Q: What does RPBE on rescaled r2SCAN geometries give for boron trapped by the titanium vacancy in tetragonal AlTiN₂ (I4₁/amd) (B coordinated by 3 N, one Al_Ti antisite, vacancy formation included, B referenced to α-rhombohedral B, removed Ti referenced to elemental Ti) (remark: not checked against measurements)?
A: The E_sol (no ZPE) is 3.55 eV.

Task: estimate the harmonic transition-state theory on optB88-vdW//rev-vdW-DF2 result for the reaction SiHCl3* → SiCl3* + H* on Co/Si-terminated CoSi(100) precovered with 3.4 CH2CHCH2 per nm² (1.17 nm² cell) (remark: the same calculation in rev-vdW-DF2 missed its lab check on clean surfaces' barriers; the layer rearranges into a higher form than its reference, and a lower one may exist; may be too fast, as any rise to the separated fragments isn't counted).
Answer: log10(k_f/s⁻¹) at 200 °C 12.3, log10(k_f/s⁻¹) at 300 °C 12.5, log10(k_f/s⁻¹) at 400 °C 12.6 and decadic logarithm of the reactive sticking coefficient at 300 °C in the absence of blocking by the layer 0.0

Q: What does r2SCAN give for hexagonal TaSi₂ (tantalum disilicide) (P6₂22) (C40 structure, uniaxial tension along [21̄1̄0], all other stress components relaxed)?
A: The volume strain ε_V in tension at ε = 1% is 0.7 %, the volume strain ε_V in tension at ε = 2.5% is 1.7 %, the volume strain ε_V in tension at ε = 5% is 3.5 %, the volume strain ε_V in tension at ε = 7.5% is 5.3 %, the volume strain ε_V in tension at ε = 10% is 7.1 % and the volume strain ε_V in tension at ε = 12.5% is 8.9 %.

Q: What does LAK on r2SCAN geometries give for an O atom (bonded to 1 In and 3 Ga at 1.89 to 2.43 Å) in amorphous In-Ga-O with In:Ga = 1:1 (melt-quench model no. 5, without defects) (remark: such values missed their lab check; a learned potential made the glass)?
A: The ¹⁷O quadrupolar coupling constant C_Q is -2.50 MHz.

Task: estimate the TASK on r2SCAN geometries result for β-Ga₂O₃:S (C2/m, [S] = 6.3×10²⁰ cm⁻³, on 1.11% of O sites) (dopants neutral and periodically arranged, site beside 3 Ga, 1 of which tetrahedral, cell fixed at undoped r2SCAN, no SOC) (remark: not checked against measurements).
Answer: ΔE on doping of the lowest split VBM level -0.049 eV, lowest-sublevel spectral weight of the split valence band edge E_v 44 %, energy of the second-lowest VBM-derived level in the doped crystal relative to the undoped VBM -0.001 eV, spectral weight carried by the second-lowest component of the split valence band maximum 30 %, shift on doping of the third-lowest level of the split valence band edge 0.464 eV and weight of the third-lowest level split from the VBM 12 %

Q: What does transition-state theory on r2SCAN-D4//PBE0-D3(BJ) give for the gas-phase reaction Sr(NEt2)2 → SrH(NEt2) + EtN=CHMe (remark: not checked against measurements; the saddle lies below the separated products)?
A: The log10[k∞(200 °C)/s⁻¹] is 2.4.

Task: estimate the DD-PBE0 on HSE06 geometries result for a pair made of Lu incorporated on the Hf sublattice and La incorporated on the Hf sublattice in m-hafnium(IV) oxide (charge -1, spin 1/2, about C1 symmetry, nucleus: La with 7 O at 2.24 to 2.45 Å, part of the defect, 2.3 Å from the atom with the most spin) (remark: this charge is never the stable one).
Answer: spin density integrated over the atom's Voronoi cell 0.033 electrons

Q: What does r2SCAN+rVV10 give for the reaction Ti-O + NH3 → Ti-NH2 + H-O of one molecule with one Ti-O bond in TiSi₂O₆ in non-crystalline form (at one 1.82 Å bond picked for a low transition state, with the attacked Ti bonded to 6 O, and the leaving O to 1 Si and 1 Ti at an angle of 140° to the bond, with the molecule beside it, before it reacts) (remark: a learned potential made the glass; other bonds change too)?
A: The partial charge of the attacked titanium from Bader analysis is 2.28 e, the Bader effective charge of the departing O atom is -1.40 e, the Bader charge on the N atom of the molecule is -1.26 e and the net Bader charge on the transferring H is 0.46 e.

Q: What does r2SCAN with a full core hole give for an O atom (neighbours Ga at 1.93 Å (which has 5 O), In at 2.07 Å (6 O), In at 2.19 Å (6 O)) in In-Ga-Zn oxide (amorphous, 3:1:1 metal atomic ratio) (quenched structure 7, no defects, broadening of 1 eV, energy axis shifted so the ZnO peak matches experiment) (remark: such values missed their lab check; a learned potential made the glass)?
A: The oxygen K-edge XAS onset (0.25 Mb cross-section threshold) is 531.62 eV, the center of gravity of the O K-edge absorption from 528 to 548 eV is 538.57 eV, the O K-edge XANES peak energy (peak 1 of 3) is 534.3 eV, the energy position of oxygen K-edge XANES peak 2 of 3 is 537.1 eV and the energy of the 3rd of 3 peaks in the O K-edge XAS spectrum is 542.9 eV.

Task: estimate the rev-vdW-DF2 result for CH₃C(O)CHC(CH₂)O* → CH₃CCHC(CH₂)O* + O* on Al/Cu-terminated θ-CuAl₂(101) (remark: not checked against measurements).
Answer: energy of reaction with all species adsorbed separately -0.91 eV

Q: What does PBEsol on r2SCAN geometries give for Au_Nb in a-NbN (averaged over sites) (remark: not checked against measurements; a learned potential made the glass)?
A: The energy of substitution with Au and Nb chemical potentials taken from the bulk elements is 3.41 eV.

Q: What does HSE06 on r2SCAN geometries give for V-doped 3C-SiC (F-43m) with 3.12% of the Si sites substituted (1.5×10²¹ cm⁻³) (ordered doping, neutral -42m-symmetry centers, lattice parameters constrained to undoped r2SCAN values, excluding spin-orbit coupling) (remark: not checked against measurements; another form is close in energy, and other methods may prefer it)?
A: The centre energy of the second-lowest majority-spin V d band in the conduction band relative to E_v is 4.08 eV, the bottom of the second-lowest majority-spin vanadium d level in the conduction band above the valence band edge is 3.93 eV, the top of the second-lowest majority-spin V d level in the conduction band above the valence band edge is 4.21 eV, the occupation of the second-lowest majority-spin V d level in the CB is 0.0 % and the fraction on the vanadium atom of the second-lowest majority-spin V d level in the conduction band is 45 %.

Task: estimate the r2SCAN result for Zn₂SnO₄ (P₄₁₂₂) doped with 3.1×10^21 cm^-3 Mo on Sn sites (25% substitution) (periodic dopants in charge state q = 0, undoped lattice parameters from r2SCAN, w/o SOC) (remark: not checked against measurements; one dopant per cell can't show mixed charge states).
Answer: free-carrier-to-dopant ratio n_free/N_dop (carriers in host bands) 0.00

Task: estimate the r2SCAN+rVV10 result for antipolar orthorhombic ZrO₂ (space group Pbca) with an anion-site N fraction of 3.12% and a compensating O-site vacancy fraction of 1.56% (in its most stable orientation for a coherent match to the (111) plane of the polar polymorph under 0% biaxial strain, Zr₃₂O₆₁N₂ supercell).
Answer: effective CN of Zr 6.7, mean bond length at Zr sites 2.151 Å, effective CN of O 3.4, mean bond length at O sites 2.149 Å, effective CN of N 3.8 and mean bond length at N sites 2.133 Å

Task: estimate the r2SCAN-D4//ωB97X-D3(BJ) result for the gas-phase oxidative addition Ru(Me-amd)2(CO) + CH3CH2I → Ru(Me-amd)2(C2H5)I(CO) (Me-amd: N,N'-dimethylacetamidinate) (remark: the same calculation in ωB97M-V missed its lab check on activation energies; backside and radical paths weren't searched).
Answer: singlet TS enthalpy relative to isolated reactants (T = 298 K) 34.7 kJ mol⁻¹

Q: What does PBEsol give for Ru at the coincidence interface of Mo(110) with N-terminated TiN(111) (one solute atom per 0.98 nm², matched at 14:13 surface cells, rotated by 0.8°, TiN strained by 0.2% and -2.7%) (remark: the same calculation in r2SCAN missed its lab check; an idealized interface, with no sites tried inside the TiN; the fracture surfaces are metastable)?
A: The change in ideal work of separation per segregant atom, Rice-Wang thermodynamic model, segregant on the Mo fracture surface (negative if embrittling) is -0.33 eV.

Q: What does DD-PBE0 on HSE06 geometries give for a pair made of F incorporated on the O sublattice and F incorporated on the O sublattice in hafnon (hafnium(IV) silicate) (charge +1, spin 1/2, about C2 symmetry, nucleus: O with 1 Si at 1.63 Å and 2 Hf at 2.19 to 2.24 Å, 1.63 Å from the atom with the most spin, mean of 2 alike) (remark: this charge is never the stable one)?
A: The Fermi contact hyperfine coupling a_iso of ¹⁷O is -38.3 MHz, the anisotropic ¹⁷O hyperfine coupling constant b (A∥ = a + 2b) is -6.70 MHz and the spin density integrated over the atom's Voronoi cell is 0.040 electrons.

Task: estimate the rev-vdW-DF2 result for an ordered monolayer of the alcohol C4H10O (R-OH → RO* + ½ H2, R = butyl) on pristine (110) facet of Mo (4.09 molecules per square nanometre, with 2 in the computational cell) (remark: this kind of calculation missed its lab check; such changes were mostly too negative).
Answer: work function change upon coating -1.97 eV

Q: What does rev-vdW-DF2 give for Ti(OiPr)4 adsorbed on bare Pd(111) (adsorbed as the whole molecule, 0.61 per square nanometre) (remark: the same calculation in r2SCAN+rVV10 missed its lab check)?
A: The binding energy to the surface (negative if bound) is -1.90 eV.

Task: estimate the r2SCAN result for Pt dissolved in cubic NbC (columbium carbide) (Fm3̄m) (chemical potentials bounded by the elemental phases or spontaneous vacancy formation, competing compounds not considered) (remark: this method missed its lab check; this route is in doubt).
Answer: equilibrium activation energy for diffusion by the Nb vacancy mechanism, relative to its most stable site (Nb-rich limit) 7.23 eV, equilibrium activation energy for diffusion by the C vacancy mechanism, relative to its most stable site (Nb-rich limit) 3.15 eV, equilibrium activation energy for diffusion by the Nb vacancy mechanism, relative to its most stable site (C-rich limit) 7.04 eV and equilibrium activation energy for diffusion by the C vacancy mechanism, relative to its most stable site (C-rich limit) 3.21 eV

Task: estimate the r2SCAN result for interstitial F in ZrB2 (P6/mmm) (most stable site, F next to 3 Zr and 8 B, F taken from HF with release of H2) (remark: not checked against measurements).
Answer: E_sol (no ZPE) 5.47 eV and dissolution energy including zero-point vibrational energy 5.45 eV

Task: estimate the HSE06 ΔSCF on r2SCAN+rVV10 geometries result for a Mo atom (bonded to 2 O and 2 Cl, and to O of the surface) of intact adsorbed MoO2Cl2 on AlN(0001) with its top Al layer fully capped by OH and H₂O in a 3:1 ratio (surface concentration Γ = 1.00 nm⁻²) (remark: its lab check passed, but had no case like this; the slab has an unscreened polarization field; the surface is metastable, as it has a lower form; the slab's own field lowers the top's lines by roughly 0.55 eV against the substrate's; its calibration, in a metal, may not carry over; less sure, as electrons probably drifted into a level that the hole pulls down; functionals disagree widely; less sure for a transition metal in a compound).
Answer: Mo 3d5/2 binding energy (referenced to the vacuum level of the adsorbate-free surface, calibrated to one measured line) 238.51 eV

Q: What does HSE06-D3(BJ)//r2SCAN+rVV10 give for the reaction Pb (adatom) + Si (top layer) → Pb (top layer) + Si (adatom) (an adatom's exchange into the top layer) on clean Si₀.₇₅Ge₀.₂₅(001)-(2×1), coherently strained to the Si lattice constant (−1.0%) (A = 2.36 nm² per surface cell) (remark: not checked against measurements; a structure isn't fully relaxed; one random arrangement of the alloy)?
A: The activation energy E_a is 1.50 eV and the reverse reaction barrier is 1.11 eV.

Q: What does HSE06 give for oxygen vacancy in amorphous In–W–Zn–O (In:W:Zn = 3:1:2) (O coordination 2 In + 1 Zn, mean of 3 sites, Fermi level at E_C, versus ½O₂) (remark: a learned potential made the glass; not checked against measurements; single trapped electrons weren't searched, and may be lower in hybrids; some of its traps are shallow in r2SCAN, and may ionise in a larger cell; at some sites another trap is over 1 eV lower)?
A: The ΔE_f (charge 0) is 2.94 eV.

Q: What does r2SCAN give for an O atom (bonded to 3 Ga and 1 Zn; 2.97 Å from the defect) at an O vacancy holding one H (charge -1; as H on metal; the missing O was bonded to 1 In, 2 Ga and 1 Zn; nearest metals Zn at 2.1 Å, In at 2.2 Å, Ga at 2.2 Å, Ga at 2.8 Å and Zn at 3.1 Å) in amorphous In-Ga-Zn oxide (In:Ga:Zn = 1:4:1) (remark: such values missed their lab check; a learned potential made the glass; it may ionize in a larger cell; metals trap two of the electrons, and in HSE06 such forms are almost never as stable as charge +1)?
A: The ¹⁷O quadrupolar coupling constant C_Q is -3.47 MHz and the EFG tensor asymmetry is 0.32.

Task: estimate the r2SCAN result for a pair made of an interstitial H atom and Mg incorporated on the Ga sublattice in zincblende gallium monophosphide (q = 0, point group Cs) (remark: the cell may be too small).
Answer: H-P bond distance at the defect in the 64-site cell with one k-point 1.414 Å, Mg-H bond distance at the defect in the 64-site cell with one k-point 1.908 Å and net integrated spin magnetization 0 Bohr magnetons

Task: estimate the RPBE on rescaled r2SCAN geometries result for a self-supporting film (orientation (0001), thickness 1.28 nm) of hexagonal WC (tungsten monocarbide) (P6̄m2) (9 atomic layers thick, W-terminated top and bottom, top side covered with 6.8 ordered F adatoms per nm²).
Answer: density of states at the Fermi energy per conductor atom 0.207 states/(eV atom)

Task: estimate the detailed balance with unit sticking on optB88-vdW//rev-vdW-DF2 result for tmeda adsorbed on Al-terminated Ni2Al3(10-11) (tmeda: tetramethylethylenediamine) (remark: the same calculation in rev-vdW-DF2 missed its lab check on binding energies).
Answer: log10 of the rate constant for desorption in s⁻¹ at 200 °C 2.0, log10 of the rate constant for desorption in s⁻¹ at 300 °C 5.0 and log10 of the rate constant for desorption in s⁻¹ at 400 °C 7.1

Q: What does rev-vdW-DF2 give for the band of the Si-H stretch of SiH bonded to three Si (4 modes per cell) at the reacting site after the step SnCl4(g) → SnCl3* + Cl* (at two bonded surface atoms (bare Si and bare Si)) on Si(110) surface with all other sites capped by H (in-plane cell area of 1.3 nm²) (remark: the product may have lower forms)?
A: The intensity-weighted average harmonic wavenumber is 2108 1/cm.

Q: What does ωB97M-V/SMD//B3LYP-D4 give for the intermediate in the aqueous cleavage of the Si-N bond of SiF2-NH in the ring SiF2NH(SiH2NH) (a cluster model of silicon nitride) by OH⁻ (3 further explicit waters, etchant at 1 mol/L, associative path; at this point: adduct)?
A: The Si-N Wiberg bond order (bond to the leaving group) is 0.54, the IAO atomic charge at the Si centre is 1.87 e, the IAO atomic charge on the departing N atom is -1.18 e and the Wiberg index of the Si–O bond just formed is 0.70.

Q: What does RPBE//rev-vdW-DF2 give for the reaction SiHCl₃* → SiHCl₂* + Cl* on Si-terminated IrSi(011) (axes b < a < c) precovered with 19.1 Ir per nm² (in-plane cell area 1.57 nm²) (remark: the surface itself rearranges; the saddle is mainly another motion than the bond's breaking)?
A: The transition-state energy relative to the gas-phase reactant is 0.72 eV.

Task: estimate the rev-vdW-DF2 result for the reaction 4 Cu(s) + Cu(hfac)2(g) → 5 CuF2(s) + 8 C(s) + 2 CO2(g) + 2 HF(g) (hfac: hexafluoroacetylacetonate) (remark: this method missed its lab check, putting depositions too far uphill).
Answer: ΔE_elec of reaction -5.39 eV, Gibbs free energy of reaction at 200 °C and 1 bar partial pressure of each gas -7.35 eV, Gibbs free energy of reaction at 300 °C and 1 bar partial pressure of each gas -7.71 eV and Gibbs free energy of reaction at 400 °C and 1 bar partial pressure of each gas -8.06 eV